formula	symmetry	method	magnitude of the longitudinal piezoelectric coefficient d33 along c [pC/N]
MgS	F-43m	r²SCAN, for one domain at 0 K	0.0
wurtzite-stannite Cu2CdGeS4	Pmn21	r²SCAN, for one domain at 0 K	3.4
Al(IO3)3	P63	r²SCAN, for one domain at 0 K	35.9
Al₂SeS₂	I4₁md, #109	r²SCAN+rVV10, for one domain at 0 K	2.7
Ba₂Lu₂O₅	Ima2, #46	r²SCAN, for one domain at 0 K	3.6
wurtz-stannite Cu₂MgSiSe₄	-	r²SCAN, for one domain at 0 K	3.0
Y₃GaO₆	Cmc2₁, #36	r²SCAN+rVV10, for one domain at 0 K	0.8
B3 zinc oxide	-	r²SCAN+rVV10, for one domain at 0 K	0.0
VCoGe	F4̄3m, #216	r²SCAN, for one domain at 0 K	0.0
Al₃CrO₆	R3, #146	r²SCAN+U, for one domain at 0 K	0.3
KNa2GdBr6	R3	r²SCAN+rVV10, for one domain at 0 K	11.5
Ca3NbO6	Cmc21	r²SCAN, for one domain at 0 K	0.3
Li₃Co₃Ge₆O₁₆	P2₁, #4	r²SCAN+U, for one domain at 0 K	0.0
stannite CuZn₂InS₄	-	r²SCAN, for one domain at 0 K	0.0
PaV₃O₆	R3, #146	r²SCAN, for one domain at 0 K	2.9
CuZn₂GaTe₄	I4̄2m, #121	r²SCAN+rVV10, for one domain at 0 K	0.0
CaSe	F-43m	r²SCAN+rVV10, for one domain at 0 K	0.0
GaMoO₄	I4₁md, #109	r²SCAN+U, for one domain at 0 K	7.4
weberite-type Y₃TaO₇	C222₁, #20	r²SCAN, for one domain at 0 K	0.0
MgGa2SnN4	Pmn21	r²SCAN, for one domain at 0 K	5.1
Mg₂Zn₃SeS₄	Cmc2₁, #36	r²SCAN, for one domain at 0 K	4.5
Mg4MnTe5	I-4	r²SCAN+rVV10, for one domain at 0 K	0.0
BaSr3Zr4O12	Pm	r²SCAN, for one domain at 0 K	1.9
stillwellite-type lanthanum borogermanate	P3₁, #144	r²SCAN, for one domain at 0 K	1.2